| Compound | System | Theory | Remark | Result |
|---|---|---|---|---|
| polar Pca2₁ phase of Hf₀.₅Zr₀.₅O₂ with 6.25 cat.% Sn | (001) film at -2% biaxial strain, one quasi-random Hf15Zr15Sn2O64 cell, uniform polarization reversal through the tetragonal structure | DFT (PBEsol) | not checked against measurements | switching barrier Eb 60.2 meV per formula unit; ΔE between final and initial polarization states, E_final − E_initial, with dopants kept on their original sites 0.9 meV per formula unit; half the switched polarization along c 59.5 μC cm⁻² |
| wurtzite-type AlN with boron substituted on 16.7% and lutetium on 16.7% of the cation sites | stress-free, one quasi-random Al32B8Lu8N48 cell, lowest unconstrained path found for polarization reversal in 48 formula units | DFT (PBEsol) | not checked against measurements | switching barrier Eb 47.0 meV per formula unit |
| HfO₂ (polar orthorhombic Pca2₁) doped with Sc on 6.25% of the cation sublattice and charge-balanced by vacancies on 1.56% of O sites | (001) film at +1% biaxial strain, one quasi-random Hf30Sc2O63 cell, uniform polarization reversal through the tetragonal structure | DFT (PBEsol) | not checked against measurements; the tetragonal structure is distorted | switching barrier Eb 63.5 meV per formula unit; ΔE between final and initial polarization states, E_final − E_initial, with dopants kept on their original sites 5.4 meV per formula unit; half the switched polarization along c 47.7 μC cm⁻² |
| Hf₀.₅Zr₀.₅O₂ (polar orthorhombic Pca2₁) doped with Mg on 6.25% of the cation sublattice and charge-balanced by vacancies on 3.12% of O sites | (001) film at +2% biaxial strain, one quasi-random Hf15Zr15Mg2O62 cell, uniform polarization reversal through the tetragonal structure | HSE06 on r2SCAN+rVV10 geometries | not checked against measurements; the tetragonal structure is distorted | switching barrier Eb 30.2 meV per formula unit |
| polar orthorhombic (Pca21) HfO₂ with Ca on 6.25% of the cation sites and Nb on 12.5% of the cation sites | stress-free, one quasi-random Hf26Nb4Ca2O64 cell, lowest unconstrained path found for polarization reversal in 32 formula units | r2SCAN meta-GGA | not checked against measurements | switching barrier Eb 43.5 meV per formula unit |
| wurtzite Al0.67Sc0.33N with Y on 16.7% of the cation sites | (0001) film at +1% biaxial strain, one quasi-random Al24Sc16Y8N48 cell, lowest unconstrained path found for polarization reversal in 48 formula units | DFT (PBEsol) | not checked against measurements | switching barrier Eb 33.0 meV per formula unit |
| wurtzite-type ZnO with sodium substituted on 8.33% and scandium on 8.33% of the cation sites | stress-free, one quasi-random Zn40Na4Sc4O48 cell, lowest unconstrained path found for polarization reversal in 48 formula units | r2SCAN meta-GGA | not checked against measurements; its saddle is one of uniform reversal | switching barrier Eb 57.3 meV per formula unit |
| polar orthorhombic (Pca21) ZrO2 with La on 6.25% of the cation sites, Sc on 6.25% of the cation sites and compensating vacancies on 3.12% of the O sites | stress-free, one quasi-random Zr28La2Sc2O62 cell, lowest unconstrained path found for polarization reversal in 32 formula units | DFT (PBEsol) | not checked against measurements; a more distorted form of the stress-free polar phase is lower; the saddle is unconfirmed | switching barrier Eb 9.9 meV per formula unit |